Calculated properties

Formula & Case & Method & Remark & Isotropic hyperfine constant a_iso of ¹³⁹La [MHz] & Lanthanum-139 axial hyperfine parameter b (with A∥ = a + 2b) [MHz] \\
\hline
A-type La2O3 & Va_O, charge -1, spin 1/2, on the O site with 6 La at a mean 2.73 Å, about C3v symmetry, nucleus: La with 6 O at 2.34 to 2.73 Å, 6.13 Å from the atom with the most spin, mean of 3 alike & DD-PBE0 on HSE06 geometries & hardly checked against measurements for such a metal; this charge is never the stable one; the defect's images may have set the spin's place; the orbital term is left out, and may be large; the isotropic part lacks core polarization & -6.96 & -0.70 \\